DFT results

At the GGA-PBEsol level, CdZnSe2 [Pna21] shows a V/N of 25 Å³ per atom. According to PET-OMat-S (machine-learned potential), VCr5 [Cmmm] has a shear modulus (VRH average) of 100.7 GPa, an E_Hill of 261.5 GPa, a Hill-averaged Poisson ratio of 0.299, a longitudinal acoustic velocity (polycrystalline average) of 6.935 km/s, a transverse sound velocity vt of the polycrystalline aggregate of 3.715 km/s and a Debye temperature from elastic constants of 542.6 K. According to r2SCAN+rVV10, trigonal SnTiMoS6 [P3m1] has a formation energy per atom of -0.9 eV per atom. According to MACE-MPA-0 (machine-learned potential), rhombohedral Sc2InS [R-3m] has a C44 of 56.21 GPa, a Hill-averaged Poisson ratio of 0.265, a longitudinal acoustic velocity (polycrystalline average) of 5.336 km/s, a transverse sound velocity vt of the polycrystalline aggregate of 3.018 km/s and a Debye temperature from elastic constants of 361.8 K. According to GGA-PBEsol, orthorhombic Co2PdSiO4 [Fmm2] (+3% biaxial strain parallel to (001)) has a largest local spin magnetic moment μ_spin of 2.269 μB, an E_strain of 7.064 meV/atom and a mean in-plane stress σ∥ (positive = tensile) of 3.285 GPa. At the GGA-PBEsol level, monoclinic Ga2B3N5 [Cm] (+1.5% biaxial strain parallel to (010), zero out-of-plane strain) shows an E_strain of 7.713 meV/atom and a mean in-plane stress σ∥ (positive = tensile) of 10.57 GPa. At the HSE06 level, triclinic C7H10Se5 [P1] (remark: doubtful) shows an electron band mass of 3.38 m0. According to GAM, rhombohedral CrNiF6 [R-3] (-1% biaxial strain parallel to (0001)) has a computed band gap Eg of 0.0 eV. At the GGA-PBEsol level, orthorhombic Ti2P [Pnma] shows a computed band gap Eg of 0.0 eV. At the MS0 level, hexagonal Ti3GeN2 [P6_3/mmc] (-1.5% biaxial strain parallel to (11-20)) shows a D(E) averaged from about 0.4 eV below to about 0.4 eV above EF of 0.426 states/eV per atom. At the LDA level, FePtNiSi3 [Pmm2] (remark: doubtful: it includes the strain energy of another functional's geometry) shows a formation energy per atom of -0.4 eV per atom. According to PET-OMat-S (machine-learned potential), tetragonal ferric antimonate (FeSbO4) [I4_1md] has a C44 of 92.86 GPa, a Hill-averaged Poisson ratio of 0.329, a longitudinal acoustic velocity (polycrystalline average) of 6.763 km/s, a transverse sound velocity vt of the polycrystalline aggregate of 3.416 km/s and a Debye temperature from elastic constants of 505.1 K.